Compound, Symmetry, System, Method, Remark, Result
PtGe2, Pnnm, "(100) surface, 11.5 Å film", DFT (PBE), -, electronic DOS in a window of about ±0.2 eV centered on the Fermi energy 0.489 states/eV per atom
VSe₂, "P3̄m1, #164", "two-dimensional crystal, 3 layers", r2SCAN+rVV10, -, electronic DOS in a window of about ±0.2 eV centered on the Fermi energy 0.775 states/eV per atom
W₂Ga₅, -, "film, in (100) orientation,, about 14 Å thick, with Al for the outermost Ga", r2SCAN+rVV10, -, electronic DOS in a window of about ±0.2 eV centered on the Fermi energy 0.504 states/eV per atom
Ba₂GeSi, -, "film, in (010) orientation,, about 8 Å thick (on the ordered crystal's own axes), with Sb for the outermost Si", DFT (PBEsol), -, electronic DOS in a window of about ±0.2 eV centered on the Fermi energy 0.886 states/eV per atom
Ti, "P6/mmm, #191", -, DFT (PBE), -, electronic DOS in a window of about ±0.2 eV centered on the Fermi energy 0.984 states/eV per atom; mean Fermi velocity ⟨vF⟩ 2.218 10⁵ m/s
(112̄0) CoPt surface, "R3̄m, #166", 6.6 Å film, DFT-LDA, -, electronic DOS in a window of about ±0.2 eV centered on the Fermi energy 1.326 states/eV per atom; near-EF spin polarization -59.37 %; largest on-site spin moment 1.920 μ_B
Mg3Sn, P63/mmc, "(0001) surface, 7.7 Å film", DFT-LDA, doubtful, electronic DOS in a window of about ±0.2 eV centered on the Fermi energy 0.558 states/eV per atom
(110) pyrite-type PdSe₂ surface, -, 6.6 Å film, DFT-LDA, -, electronic DOS in a window of about ±0.2 eV centered on the Fermi energy 0.627 states/eV per atom
(010) TiVSi₄ surface, "Amm2, #38", 6.9 Å film, DFT (PBEsol), -, electronic DOS in a window of about ±0.2 eV centered on the Fermi energy 0.501 states/eV per atom
(100) FeCoB₂ surface, "Pmn2₁, #31", 7.5 Å film, DFT (PBEsol), -, electronic DOS in a window of about ±0.2 eV centered on the Fermi energy 0.600 states/eV per atom; near-EF spin polarization -60.60 %; largest on-site spin moment 1.893 μ_B
Li₅In₄, -, "film, in (0001) orientation,, about 9 Å thick ({111} on the underlying cubic axes), with Cd for the outermost Li", WC+SOC, doubtful, electronic DOS in a window of about ±0.2 eV centered on the Fermi energy 0.235 states/eV per atom
(0001) hcp Zn surface, -, 12.3 Å film, DFT (PBE), -, electronic DOS in a window of about ±0.2 eV centered on the Fermi energy 0.168 states/eV per atom
(112̄0) HfZrC₂ surface, "P6̄m2, #187", 8.3 Å film, DFT (PBEsol), -, electronic DOS in a window of about ±0.2 eV centered on the Fermi energy 0.380 states/eV per atom
(100) CoNiB₂ surface, "P2₁/m, #11", 3.7 Å film, DFT (PBE), -, electronic DOS in a window of about ±0.2 eV centered on the Fermi energy 0.874 states/eV per atom
(101̄0) NiAs-type TiS surface, -, 8.5 Å film, DFT (PBE), -, electronic DOS in a window of about ±0.2 eV centered on the Fermi energy 1.208 states/eV per atom
YMoSe3, P3m1, "sheet, 2 layers", DFT-LDA, -, electronic DOS in a window of about ±0.2 eV centered on the Fermi energy 0.908 states/eV per atom; largest on-site spin moment 0.000 μ_B
Ag₂Cd, "Immm, #71", -, DFT (PBE), -, electronic DOS in a window of about ±0.2 eV centered on the Fermi energy 0.300 states/eV per atom
(110) NaCl-type InTe surface, -, 17.4 Å film, DFT (PBEsol), doubtful, electronic DOS in a window of about ±0.2 eV centered on the Fermi energy 0.516 states/eV per atom
(111) bcc Fe surface, -, 4.0 Å film, PBE+rVV10L, -, electronic DOS in a window of about ±0.2 eV centered on the Fermi energy 1.097 states/eV per atom; near-EF spin polarization -17.10 %; largest on-site spin moment 2.843 μ_B
(100) TiVCo₂Si₂ surface, "Pmn2₁, #31", 7.2 Å film, DFT (PBEsol), -, electronic DOS in a window of about ±0.2 eV centered on the Fermi energy 1.183 states/eV per atom
(112̄0) Nb₂CN surface, "P6̄m2, #187", 7.4 Å film, optB88-vdW, -, electronic DOS in a window of about ±0.2 eV centered on the Fermi energy 0.717 states/eV per atom
Li, -, "film, in (110) orientation,, about 7 Å thick, with Ag for the outermost Li", LDA (VWN)+SOC, -, electronic DOS in a window of about ±0.2 eV centered on the Fermi energy 0.337 states/eV per atom
L11 NiCu, R-3m, -, DFT (PBE), -, electronic DOS in a window of about ±0.2 eV centered on the Fermi energy 0.886 states/eV per atom; mean Fermi velocity ⟨vF⟩ 3.412 10⁵ m/s; near-EF spin polarization -24.66 %; largest on-site spin moment 0.192 μ_B
(112̄0) CaSiGe surface, "R3m, #160", 11.7 Å film, r2SCAN+D3(BJ), -, electronic DOS in a window of about ±0.2 eV centered on the Fermi energy 0.234 states/eV per atom
HfRu, -, "(110) film, about 9 Å thick, with Zr for the outermost Hf", DFT (PBEsol), -, electronic DOS in a window of about ±0.2 eV centered on the Fermi energy 0.712 states/eV per atom
(010) TaWO₄ surface, "Cmmm, #65", 10.6 Å film, DFT (PBE), doubtful, electronic DOS in a window of about ±0.2 eV centered on the Fermi energy 0.427 states/eV per atom
IrTe₂, -, "film, in (100) orientation,, about 10 Å thick, with Se for the outermost Te", WC, -, electronic DOS in a window of about ±0.2 eV centered on the Fermi energy 0.679 states/eV per atom
Sn, -, "film, in (001) orientation,, about 9 Å thick", DFT (PBEsol), -, electronic DOS in a window of about ±0.2 eV centered on the Fermi energy 0.548 states/eV per atom
Si₉C, "R3m, #160", -, DFT (PBEsol), -, electronic DOS in a window of about ±0.2 eV centered on the Fermi energy 0.071 states/eV per atom
(110) TiW₆ surface, "C2/m, #12", 13.0 Å film, DFT-LDA, -, electronic DOS in a window of about ±0.2 eV centered on the Fermi energy 0.722 states/eV per atom
NdLaTe₆, "Amm2, #38", "two-dimensional crystal, 1 layer", PBE+D3(BJ), doubtful, electronic DOS in a window of about ±0.2 eV centered on the Fermi energy 0.415 states/eV per atom; near-EF spin polarization 41.70 %
(001) FeRu surface, "Fd3̄m, #227", 5.5 Å film, DFT (PBEsol), not the ground state, electronic DOS in a window of about ±0.2 eV centered on the Fermi energy 1.650 states/eV per atom; near-EF spin polarization -6.12 %; largest on-site spin moment 2.499 μ_B